| Compound | Space group | Method | Result |
|---|---|---|---|
| orthorhombic rubidium tantalum tungsten oxide RbTaWO6 | Imma | DFT-r2SCAN | mass density 6.53 g/cm^3; signed distance to the hull of all other phases (positive above) 10 meV atom⁻¹; cohesive energy (E_coh) 6.44 eV per atom |
| AuIrF8 | C2/m | DFT-PBE | mass density 5.05 g/cm^3; signed distance to the hull of all other phases (positive above) 67 meV atom⁻¹; cohesive energy (E_coh) 3.22 eV per atom |
| MgZr5 | R3m | DFT-r2SCAN | mass density 5.79 g/cm^3; signed distance to the hull of all other phases (positive above) 50 meV atom⁻¹; cohesive energy (E_coh) 4.98 eV per atom; electronic DOS g(E_F) 0.97 per eV per atom |
| triclinic Cs4C6O14 | P1 | DFT-r2SCAN | mass density 2.93 g/cm^3; signed distance to the hull of all other phases (positive above) 54 meV atom⁻¹; cohesive energy (E_coh) 5.28 eV per atom |
| tetragonal Sc-Ni-Sn compound Sc2Ni2Sn | P4/mbm | DFT-r2SCAN | mass density 6.43 g/cm^3; signed distance to the hull of all other phases (positive above) 8 meV atom⁻¹; cohesive energy (E_coh) 4.72 eV per atom; electronic DOS g(E_F) 0.69 per eV per atom |
| hexagonal barium aluminum silicide Ba4Al5Si3 | P-6m2 | DFT-r2SCAN | mass density 3.69 g/cm^3; signed distance to the hull of all other phases (positive above) 7 meV atom⁻¹; cohesive energy (E_coh) 3.76 eV per atom; electronic DOS g(E_F) 0.51 per eV per atom |
| ThMn3Al2 | P6/mmm | DFT-r2SCAN | mass density 6.82 g/cm^3; cohesive energy (E_coh) 4.05 eV per atom; electronic DOS g(E_F) 0.767 per eV per atom |
| tetragonal CdLaAsO | P4/nmm | r2SCAN+rVV10 | mass density 6.95 g/cm^3; signed distance to the hull of all other phases (positive above) -96 meV atom⁻¹; cohesive energy (E_coh) 4.91 eV per atom |